Calculated properties

Y$_{2}$TiLi$_{6}$ intermetallic [P6/mmm, No. 191] was studied in LDA, where its density of states within about 0.2 eV of the Fermi level equals 1.175 states/eV per atom and its largest spin moment on one atom equals 0.000 μB. Ta$_{4}$Os intermetallic [I4/m, No. 87] was studied in PBEsol, where its elastic constant C33 equals 371.0 GPa, its elastic constant C44 equals 103.6 GPa, its Poisson's ratio (Hill average) equals 0.331, its longitudinal speed of sound in a polycrystal equals 4.535 km/s, its transverse speed of sound in a polycrystal equals 2.282 km/s and its elastic Debye temperature equals 297.6 K. Within sX-LDA, C$_{16}$H$_{30}$Si$_{2}$ [P$\bar{1}$, No. 2] (at 0.5 GPa) (remark: doubtful) is found to have an electron effective mass of 4.44 m_e. Zn$_{2}$Sn$_{2}$AsP$_{2}$Sb [P1, No. 1] was studied in HSE06, where its calculated smallest direct gap equals 0.868 eV. Within PBE0-1/3, Pb$_{5}$CdTe$_{6}$ (lead cadmium telluride) [P$\bar{3}$m1, No. 164] (at 2 GPa) is found to have a calculated band gap of 1.71 eV. CaCdNb$_{4}$O$_{12}$ (calcium cadmium niobium oxide) [C2/m, No. 12] (-1% uniaxial strain along [010]) was studied in HSE06, where its calculated smallest direct gap equals 4.905 eV, its energy relative to the unstrained cell equals 0.816 meV/atom and its uniaxial stress, positive in tension equals -1.890 GPa. Within EAM (force field), Ti$_{3}$Mo$_{5}$ intermetallic [Pbam, No. 55] is found to have a shear modulus (Hill average) of 73.38 GPa, a Young's modulus (Hill average) of 190.5 GPa, an energy relative to the Cmmm structure of 53.04 meV/atom, a Poisson's ratio (Hill average) of 0.298, a longitudinal speed of sound in a polycrystal of 5.706 km/s and a transverse speed of sound in a polycrystal of 3.062 km/s. Within HSE06, MgPdBN [P4/nmm, No. 129] (remark: doubtful: it includes the strain energy of another functional's geometry) is found to have a formation energy of -0.63 eV/atom. BeZnSe$_{2}$ (beryllium zinc selenide) [Cm, No. 8] (+0.8% uniaxial strain along [010]) was studied in PBEsol, where its hole mass (harmonic mean over directions) equals 0.351 m_e, its energy relative to the unstrained cell equals 0.348 meV/atom and its uniaxial stress, positive in tension equals 0.785 GPa. ordered Sn$_{0.5}$Ge$_{1.5}$Pb$_{3}$ [I$\bar{4}$m2, No. 119] was studied in TPSS, where its volume equals 36.3 Å³/atom. PbHgZnTe$_{3}$ (lead mercury zinc telluride) [I4mm, No. 107] (at 4 GPa) was studied in PET-MAD-S 1.6 (machine-learned potential), where its volume equals 27.1 Å³/atom. Within HSE06, CaCuZnGe$_{2}$ (calcium copper zinc germanide) [I$\bar{4}$m2, No. 119] is found to have a calculated band gap of 0.00 eV. Hf$_{3}$SnC$_{4}$ (hafnium tin carbide) [Pm, No. 6] was studied in PET-OMat-S (machine-learned potential), where its formation energy equals 0.22 eV/atom. C$_{7}$H$_{3}$F$_{2}$As [P2$_{1}$/m, No. 11] was studied in rVV10, where its bulk modulus equals 10 GPa. Within LDA, NaAlTe$_{2}$ (sodium aluminum telluride) [P$\bar{3}$m1, No. 164] is found to have an elastic Debye temperature of 242.2 K. Ir$_{2}$PtNi intermetallic [P4/mmm, No. 123] was studied in MS-PBEl, where its density of states within about 0.2 eV of the Fermi level equals 1.136 states/eV per atom and its mean Fermi velocity equals 3.972 10⁵ m/s. Within HSE06, Ag2Te3 [Fdd2] (+5.4% shear strain between [001] and [100]) is found to have a calculated band gap of 0.46 eV. Li4ZrS4 [I-42m] was studied in PBE0-1/3, where its calculated band gap equals 5.17 eV. Mo$_{2}$Al$_{3}$ intermetallic [I4/mmm, No. 139] (at 6 GPa) was studied in LAK, where its reflectance at 589 nm equals 55.52 %, its refractive index at 589 nm equals 3.507, its extinction coefficient at 589 nm equals 3.351, its refractive index at 193 nm equals 2.267 and its extinction coefficient at 193 nm equals 2.765. Ti$_{2}$CrCoPt$_{2}$Al$_{2}$ [Pmmm, No. 47] (-0.75% uniaxial strain along [100]) was studied in PBEsol, where its lattice constant a equals 4.125 Å, its lattice constant b equals 4.279 Å, its lattice constant c equals 6.136 Å, its density equals 9.977 g/cm³, its mean distance to the nearest neighbour equals 2.560 Å and its shortest distance from Al to its first shell of neighbours equals 2.553 Å. Within PBEsol, MnPtCu$_{2}$ intermetallic [P4/mmm, No. 123] (at 7.5 GPa) is found to have a lattice constant a of 3.691 Å, a lattice constant c of 3.654 Å, a density of 12.58 g/cm³, a mean distance to the nearest neighbour of 2.597 Å, a shortest distance from Mn to its first shell of neighbours of 2.597 Å and a longest distance from Mn to its first shell of neighbours of 2.610 Å. Within r2SCAN, Cd$_{4}$SSe$_{2}$Te [P$\bar{4}$m2, No. 115] (+1% uniaxial strain along [001]) is found to have a volume of 29.5 Å³/atom. Rb$_{2}$SeI$_{6}$ [Fm$\bar{3}$m, No. 225] was studied in vdW-DF-C09, where its bulk modulus equals 20 GPa. Within HSE06+D3(BJ), C$_{8}$H$_{18}$N$_{2}$O$_{4}$ [C2/m, No. 12] is found to have a calculated band gap of 6.79 eV.